Simulation summary

Within r2SCAN ΔSCF on r2SCAN+rVV10 geometries, an O atom (bonded to H and C, and to Mo of the surface) of intact adsorbed acetic acid on bare (110)-oriented molybdenum surface (coverage 0.89 per nm²) is found to have an O 1s binding energy (referenced to the Fermi level, calibrated to one measured line) of 533.53 eV.
An O atom (neighbours Zn at 1.96 Å (which has 4 O), Zn at 2.02 Å (5 O), In at 2.13 Å (6 O), In at 2.16 Å (6 O)) in a-In–Ga–Zn–O with cation ratio In:Ga:Zn = 5:1:3 (defect-free, quenched sample 2) was studied in HSE06 ΔSCF on r2SCAN geometries (remark: not checked against measurements; a learned potential made the glass), where its oxygen 1s core-level binding energy minus its mean value in the film without defects equals -0.13 eV.
Within r2SCAN+rVV10, an adsorbed Rh monomer on the half-monolayer (2×1) phase of O on W(110) (O in threefold hollow sites) is found to have a minimum adatom–W distance at the TS of the lowest-barrier hop of 2.31 Å, a height h at the TS of the most favorable hop, above the top atom of the clean surface of 0.81 Å, a q_Bader at the saddle point of the easiest hop of -0.29 e and an adatom local spin magnetic moment, magnitude, by Hirshfeld analysis at the saddle of the minimum-barrier hop of 0.00 Bohr magnetons.
the aqueous cleavage of the Si-H bond of Si(BH3⁻)(SiH3)(OH)-H (a cluster model of silicon with boron) by HF2⁻ (3 further explicit waters, etchant at 1 mol/L, direct path with no adduct) was studied in ωB97M-V/C-PCM//B3LYP-D4 (remark: this method missed its lab check; continuum solvation is poor at so high a charge), where its Gibbs free energy of the reactant complex relative to the separated reactants at 25 °C equals 26.2 kJ mol⁻¹, its activation free energy ΔG‡ for Si–H scission with Si–F bond formation and H transfer at 25 °C (referenced to infinitely separated reactants) equals 105.1 kJ mol⁻¹ and its ΔGPC relative to isolated reactants (T = 25 °C) equals -64.3 kJ mol⁻¹.
an As dangling bond (backed by one As, one Ga and one In) with added F near the interface of Al2O3 on As-terminated In0.5Ga0.5As(001) (0.9 Å into the In0.5Ga0.5As from interface 1, the upper As-terminated (001) face of In0.5Ga0.5As against Al2O3) was studied in DFT-HSE06 (remark: one site in one model; the passivant doesn't stay bonded at the defect; the defect moves or rebonds away from this site; this method missed its lab check), where its isotropic hyperfine coupling constant A_iso of the 75As nucleus with the most spin density, charge state -1 equals 213.3 MHz.
Within DFT-r2SCAN, Fe-doped antipolar orthorhombic Pbca Hf0.5Zr0.5O2 with 12.5% Fe on the cation sites and 3.12% charge-compensating O vacancies on the O sites (stress-free, one quasi-random Hf14Zr14Fe4O62 cell) (remark: not checked against measurements) is found to have a ΔE vs. Pca2_1 of 4.4 meV per formula unit.
Within r2SCAN+rVV10, a free-standing (0001) film of 8 cation layers cut from layered hexagonal (P63/mmc) AlN (indexed on a 3.3 × 3.3 × 4.1 Å cell, bare) (remark: not checked against measurements) is found to have a CN_eff (cation layer 1 from the surface, two-face average) of 3.9, a CN_eff (cation layer 2 from the surface, two-face average) of 4.6, a CN_eff (cation layer 3 from the surface, two-face average) of 4.7 and a CN_eff (cation layer 4 from the surface, two-face average) of 4.7.
Within rev-vdW-DF2//r2SCAN+rVV10, the reaction BuSH → SH* + C4H9* (BuSH = butanethiol) on Ru(0001) at full monolayer H* coverage on fcc sites (1.01 nm² cell) (remark: r2SCAN+rVV10 missed its lab check on barriers) is found to have an activation barrier relative to the adsorbed state of 1.60 eV and a ΔE‡ relative to the separated reactants of 1.04 eV.